Calculations on an O atom (bonded to C and Hf, and to Al of the surface) of intact adsorbed Hf(OiPr)4 on amorphous Al$_{2}$O$_{3}$ with a surface OH density of 7.2 nm⁻² (coverage 0.45 × 10¹⁴ cm⁻²) with HSE06 ΔSCF on r²SCAN+rVV10 geometries (remark: not checked against measurements; one small patch, and a learned potential made the glass; the surface is metastable, as it has a lower form) yield a core-level O 1s binding-energy shift (relative to O bonded to C and Hf in gaseous Hf(OiPr)4) of -0.10 eV.
With r2SCAN, we obtain for an O atom (bonded to 1 In and 2 Ga; 3.24 Å from the defect) at an O vacancy (charge 0; the missing O was bonded to 2 In, 1 Ga and 1 Zn; nearest metals In at 1.7 Å, In at 1.9 Å, Zn at 2.6 Å, Ga at 3.2 Å and Ga at 3.3 Å) in a-InGaZnO (In:Ga:Zn = 5:1:3) (remark: not checked against measurements; a learned potential made the glass; with the core hole its sign may differ) an O 1s binding energy shift in the initial-state approximation, relative to the O mean in the pristine film of 0.67 eV and an initial-state contribution to the O 1s binding energy shift, referenced to the same atom with no defect present of 0.07 eV.
Calculations on the etch step (*Si)(*SiH)Si(OH)2 + H2O(g) + NH3(g) → (*Si)Si(OH)3 + *SiH2 + NH3(g) (H2O breaking the Si-Si chain bond, with NH3 as the proton's relay; once the site has reacted with 1 H2O) on (110) surface of silicon with every outermost atom terminated by a single hydrogen atom (1.25 nm² slab model) with HSE06-D3(BJ)//r²SCAN+rVV10 (remark: r2SCAN+rVV10 missed its lab check on barriers; a higher saddle may lie on the way; other bonds change too; the saddle covers only a later part of the step) yield a ΔE‡ from an intermediate of 1.55 eV and a ΔE$_{TS}$ vs. isolated reactants of 0.47 eV.
Calculations on the etch step (*N)2(*NH)SiF + HF(g) → (*N)(*NH)SiF2 + *NH (HF breaking the Si-N back bond (to *N)) on OH/NH-terminated β-Si$_{3}$N$_{4}$(0001) (6.0 OH/nm², 6.0 NH/nm²) (1.50 nm² slab model) with RPBE//r²SCAN+rVV10 (remark: not checked against measurements; the surface is metastable, as it has a lower form) yield an E$_{ads}$ of the reactant (negative if bound) of -0.30 eV.
With r2SCAN, we obtain for the 12 O atoms (those within 4 Å of the defect) at an O vacancy (charge +2; the missing O was bonded to 2 In and 1 Zn; nearest metals Zn at 1.5 Å, In at 2.1 Å, Zn at 2.7 Å, In at 2.9 Å and Zn at 3.1 Å) in amorphous ternary oxide containing indium and zinc in a mole ratio of 2 to 1 (remark: not checked against measurements; a learned potential made the glass; without the cell's charged background, about 0.2 eV higher per unit of positive charge) a mean initial-state chemical shift in O 1s binding energy with respect to the same sites in the defect-free host of -0.12 eV.
With HSE06, we obtain for the Si-Zn pair ($\mathrm{Si_{Ga}}$–$\mathrm{Zn_{Ga}}$) in β-Ga$_{2}$O$_{3}$ (lowest-energy configuration for each charge state) (remark: the supercell may bias an open shell's anisotropy; not checked against measurements) a defect level E(+1/0) − E$_{v}$, hydrostatic strain with ΔV/V₀ = -1.5% of 0.707 eV, a defect level E(+1/0) − E$_{v}$, hydrostatic strain with ΔV/V₀ = +1.5% of 0.765 eV, a (+1/0) charge transition level above the VBM at -2% biaxial strain in the (001) plane of 0.621 eV, a (+1/0) charge transition level above the VBM at +2% biaxial strain in the (001) plane of 0.783 eV, a (+1/0) charge transition level above the VBM at -1% strain under uniaxial stress along [100] of 0.698 eV and a (+1/0) charge transition level above the VBM at +1% strain under uniaxial stress along [100] of 0.775 eV.
Calculations on an In atom (bonded to 6 O; 2.99 Å from the defect) at interstitial H (charge +1; as a hydroxyl; nearest metals In at 2.5 Å, In at 2.6 Å, In at 2.7 Å, In at 2.8 Å and In at 3.0 Å) in amorphous In$_{2}$O$_{3}$ (a-In$_{2}$O$_{3}$) with HSE06 on r²SCAN geometries (remark: such values missed their lab check, which had only other elements; a learned potential made the glass) yield a C_Q (e²qQ/h) of ¹¹⁵In of -249 MHz.
Calculations on a single Mg adatom on Mo(100) with r²SCAN+rVV10 (remark: this method missed its lab check on barriers; the slab's magnetism may be an artefact) yield a hopping barrier along the easiest diffusion direction of 0.458 eV.
With optB88-vdW//rev-vdW-DF2, we obtain for AlH(CH$_{3}$)$_{2}$Cl* + NiCl* -> AlH(CH$_{3}$)Cl* + Ni(CH$_{3}$)Cl* on Al-terminated NiAl (100) (remark: the same calculation in rev-vdW-DF2 missed its lab check; a bond is so stretched that an adsorbate may be little more than its pieces) an activation barrier with respect to the separately adsorbed reactants of 0.55 eV.
Calculations on Ni on the Ge site ($\mathrm{Ni_{Ge}}$) in tetragonal GeO$_{2}$ (charge -2, spin 1, about D2h symmetry, nucleus: O with 2 Ge at 1.80 Å and 1 Ni at 2.00 Å, 2.0 Å from the atom with the most spin, mean of 2 alike) with DD-PBE0 on HSE06 geometries yield an isotropic part of the ¹⁷O hyperfine tensor of -34.4 MHz, an anisotropic part b of the ¹⁷O hyperfine interaction (A∥ = a$_{iso}$ + 2b) of -3.44 MHz, a ¹⁷O nuclear quadrupole coupling e²Qq/h of 7.35 MHz and a N↑ − N↓ in the atom's Voronoi cell of 0.031 electrons.
With rev-vdW-DF2, we obtain for CH$_{3}$CH$_{2}$I* → CH$_{3}$CHI* + H* on Ru(0001) with 3.1 Me-amd per nm² (1.59 nm² cell, Me-amd: N,N'-dimethylacetamidinate) (remark: this method missed its lab check on clean surfaces' barriers; the barrier may be too high, as the path starts above the reactants' lowest state; the clean surface's cell may differ in width; the clean surface's value is doubtful; further bonds break past the saddle) a coverage-induced shift of the transition-state energy from its clean-surface value, both relative to the gas phase of 2.44 eV.
With r²SCAN+rVV10, we obtain for Gd–Si co-doped polar o-phase Hf$_{0.5}$Zr$_{0.5}$O$_{2}$ (Pca2_1) with Gd on 6.25% and Si on 3.12% of cation sites, compensated by vacancies on 1.56% of O sites (at zero stress, single quasirandom Zr$_{15}$Hf$_{14}$Gd$_{2}$SiO$_{63}$ supercell without domain walls, tensor axes: 1 long axis, 3 along P (P = 0 in fluorite)) (remark: not checked against measurements) an elastic modulus C11 of 340 GPa, an elastic modulus C22 of 377 GPa, an elastic modulus C33 of 378 GPa, an elastic modulus C23 of 129 GPa, an elastic modulus C13 of 117 GPa and an elastic modulus C12 of 137 GPa.
Calculations on atomic C adsorbed on Ir(100) with rev-vdW-DF2 yield a shortest C–Ir bond length between adsorbate and surface of 2.04 Å.
Calculations on Nb on Si's site in 4H-SiC (space group P63mc) (4H polytype, quasi-cubic (k) Si site, charge -1, 2 unpaired electrons, no free-carrier scattering, averaged over directions) with PBEsol (partly with r²SCAN force constants) + T-matrix and Boltzmann transport (remark: the same calculation in r2SCAN missed its lab check on dopants that give free carriers; the defect's scattering is probably a little low; leaves out scattering by the defect's spin or reorientation; rough, as its electronic state depends on the k-points; sensitive to a small gap between the defect's levels) yield a lattice thermal conductivity κ$_{L}$ (300 K, 1e17 defects/cm³) of 420 W/mK, a phononic thermal conductivity at 300 K with 1 × 10¹⁸ defects per cubic centimeter of 387 W/mK, a lattice thermal conductivity κ$_{l}$ (300 K, 1e19 defects/cm³) of 290 W/mK and a κ$_{L}$ at 300 K with 1 × 10²⁰ defects/cm³ of 151 W/mK.
Calculations on C in an interstitial position ($\mathrm{C_{i}}$) in zircon-type ZrSiO$_{4}$ (in the lowest-energy configuration along its migration path) with PBEsol (remark: a rival form or path lies close; not checked against measurements) yield a relaxation volume (charge state -2, electron reservoir at the VBM) of 10.8 Å^3 and a relaxation volume of the defect with charge -2, electron chemical potential at the CBM of 2.5 Å^3.
With r2SCAN, we obtain for hexagonal wurtzite-phase CdS, space group P6₃mc (No. 186), with Al on 6.25% of the Cd sites (1.2×10^21 cm^-3) (neutral dopants in a periodic supercell, lattice constants fixed at the undoped r2SCAN+rVV10 values, without SOC) (remark: not checked against measurements) a Fermi level position above the conduction band edge of the undoped host in the rigid-band approximation (RBA) at the same electron count of 1.348 eV and an electronic density of states at E$_{F}$ from the undoped band structure, rigidly filled with the same number of conduction electrons of 2.3e+21 per eV per cm³.